InScBaSi2 [Cmmm] (+1.2% (001) biaxial strain) was studied in PBE, where its longest center-to-vertex distance in the Sc coordination polyhedron equals 2.860 Å and its lattice strain Δd/d0 of the (001) planes equals -1.575 %.

scandium tantalate [Cmc2_1] (+2% (001) biaxial strain) was studied in PBEsol, where its longest center-to-vertex distance in the Sc coordination polyhedron equals 2.583 Å and its lattice strain Δd/d0 of the (001) planes equals -1.034 %.

Within PBEsol, Ta2ScLuO8 [P2] (-0.75% (001) biaxial strain) is found to have a longest center-to-vertex distance in the Sc coordination polyhedron of 2.169 Å and a lattice strain Δd/d0 of the (001) planes of 0.587 %.

Within r2SCAN, ordered In0.25Sc0.75N [Pmm2] (+1% (001) biaxial strain) is found to have a longest center-to-vertex distance in the Sc coordination polyhedron of 2.300 Å and a lattice strain Δd/d0 of the (001) planes of -1.155 %.

Within PBEsol, Ti2ScYO7 [C2] (uniaxially strained by -1% along [100]) is found to have a longest center-to-vertex distance in the Sc coordination polyhedron of 2.214 Å and an average transverse strain of 0.475 %.

InSc4Y3N8 [Pm] (pressure: 1.5 GPa) was studied in PBE, where its longest center-to-vertex distance in the Sc coordination polyhedron equals 2.434 Å and its volume strain εV equals -0.854 %.

Sc2La3N5 [C2/m] (+1.5% (001) biaxial strain) was studied in PBEsol, where its longest center-to-vertex distance in the Sc coordination polyhedron equals 2.626 Å and its lattice strain Δd/d0 of the (001) planes equals -0.974 %.

Within PBE+D3(BJ), ScNbS4 [P2/m] (+0.75% biaxial strain in the (100) plane) is found to have a longest center-to-vertex distance in the Sc coordination polyhedron of 2.569 Å and a lattice strain Δd/d0 of the (100) planes of -0.292 %.

Within PBEsol, HfSc2SrO6 [Imm2] (pressure: 4 GPa) is found to have a longest center-to-vertex distance in the Sc coordination polyhedron of 2.240 Å and a volume strain εV of -2.598 %.

Within PBE, ordered Sc0.5In0.5N [C2/m] (+1.6% (001) biaxial strain) is found to have a longest center-to-vertex distance in the Sc coordination polyhedron of 2.338 Å and a lattice strain Δd/d0 of the (001) planes of -1.229 %.

Within PBE, perovskite gadolinium scandate (uniaxially strained by +1.5% along [100]) is found to have a longest center-to-vertex distance in the Sc coordination polyhedron of 2.143 Å and an average transverse strain of -0.474 %.

AlSc2Y3N6 [Cm] (+0.8% (100) biaxial strain) was studied in r2SCAN, where its longest center-to-vertex distance in the Sc coordination polyhedron equals 2.398 Å and its lattice strain Δd/d0 of the (100) planes equals -0.645 %.